SiO₂(101) (α-cristobalite, single SiOH: 4.9 nm⁻²), N atom (in C2H7Cl2HfN2; bonded to H, N and Hf) of the adsorbed product of the step O-HfCl3* + Me2NNH2 → O-HfCl2(NHNMe2)* + HCl (earlier: HfCl4 binds at O-H and loses Cl as HCl), adsorption density 0.61 nm⁻²
functional: HSE06 ΔSCF on r2SCAN+rVV10 geometries
remark: its lab check passed, but had no case like this; the product may have lower forms
N 1s BE (vs. E_vac of the adsorbate-free surface, one-point calibration to experiment): 404.12 eV

zinc-blende GaP in F-43m, N on P's site next to Si on Ga's site, charge 0, spin 1/2, about Cs symmetry
functional: hybrid DFT (HSE06)
remark: probably depends on the cell's size
spin population summed over all Ga atoms: 0.46 electrons
spin population summed over all N atoms: 0.08 electrons
spin population summed over all P atoms: 0.35 electrons
spin population summed over all Si atoms: 0.11 electrons

zinc-blende Ge₀.₅Si₀.₅, Au dopant on a Ge site, modeled as ordered, q = +1 defects at 1E20/cm³, no phonon scattering by electrons or holes
functional: PBEsol (partly with r2SCAN force constants) + T-matrix and Boltzmann transport
remark: the same calculation in r2SCAN missed its lab check on dopants that give free carriers; rough, as its electronic state depends on the k-points; the real, disordered material conducts heat much less well; the force constants are rough
mean inverse phonon lifetime at 0.5 THz from defect-induced force-constant changes alone: 0.88 ns⁻¹
mean inverse phonon lifetime at 1 THz from defect-induced force-constant changes alone: 47 ns⁻¹
mean inverse phonon lifetime at 1.5 THz from defect-induced force-constant changes alone: 300 ns⁻¹
mean inverse phonon lifetime at 2 THz from defect-induced force-constant changes alone: 63 ns⁻¹
mean inverse phonon lifetime at 3 THz from defect-induced force-constant changes alone: 100 ns⁻¹
mean inverse phonon lifetime at 4 THz from defect-induced force-constant changes alone: 76 ns⁻¹

polar orthorhombic hafnium oxide in Pca2₁, Sr dopant on a Hf site, total spin moment of 1 μB in the +1 charge state and 0 μB in the 0 charge state
functional: DD-r2SCAN
remark: the same atoms are lower as another defect
transition level ε(+/0) measured from the VBM: 1.13 eV
transition level ε(+/0) measured down from the CBM: 5.75 eV